crystal & space group & case & theory & remark & result & lab value \\
\hline
InB3P4 & P-43m & - & revTPSS & doubtful & GH 72.67 GPa; Young's modulus E in the Hill approximation 181.3 GPa; elastic stiffness coefficient c11 203.1 GPa; elastic stiffness coefficient c12 77.85 GPa; elastic stiffness coefficient c44 80.26 GPa; Poisson's ratio from the Hill-averaged bulk and shear moduli 0.247 & - \\
SrPtSb & P-6m2 & - & PBEsol & - & density of states N(E) averaged over approximately EF ± 0.2 eV 0.478 states/eV per atom; average vF 6.232 10⁵ m/s & - \\
ordered Al0.75In0.25N & P-43m & P-42m order & SevenNet-l3i5+D3(BJ) (machine-learned potential) & - & E − E(P-43m ordering) 0.000 meV/atom & - \\
Al5InSb6 & P31m & -2% biaxial strain in the (0001) plane & HSE06@PBE & - & theoretical band gap 1.39 eV & - \\
P & - & 2D sheet, +1.6% biaxial strain in its plane & PBE & - & mean NN distance 2.237 Å; thickness t measured between outermost atomic centres 2.088 Å; shortest P–X distance (X in the first shell) 2.237 Å; longest center-to-vertex distance in the P coordination polyhedron 2.260 Å & - \\
ordered Ga1.5Al0.5O3 & R3 & - & PBE & - & lattice parameter along the a axis 5.001 Å; cell parameter along the c axis 13.51 Å; crystallographic density Dx 5.656 g cm⁻³; mean NN distance 1.927 Å; shortest Ga–X distance (X in the first shell) 1.944 Å; longest center-to-vertex distance in the Ga coordination polyhedron 2.128 Å & - \\
IrCo2 & C2/m & - & PBE & - & magnetization M 1.16 Bohr magnetons per atom & - \\
HgZn3S2Se2 & Pmm2 & - & r²SCAN & - & V/N 22.6 Å³ per atom & - \\
Fe3Co3Ni2 & Pmmm & - & EAM (force field) & - & bulk elastic modulus 151 GPa & - \\
rocksalt NbC & Fm-3m & - & PBE & - & lattice parameter along the a axis 4.478 Å; crystallographic density Dx 7.761 g cm⁻³; mean NN distance 2.239 Å & a = 4.47 Å (face centered cubic), density 7.82 g/cm³ (cubic, theoretical (fully dense)) \\
Ge2Si & Fm-3m & on the lattice of Pt2Si & SevenNet-l3i5 (machine-learned potential) & - & elastic stiffness coefficient c11 192.3 GPa; elastic stiffness coefficient c12 211.9 GPa; elastic stiffness coefficient c44 -64.12 GPa & - \\
Ni2CN & P4/mmm & on the lattice of V2CN & r²SCAN & doubtful; without LO-TO splitting & highest-frequency Γ mode without LO–TO splitting 210 cm^-1 & - \\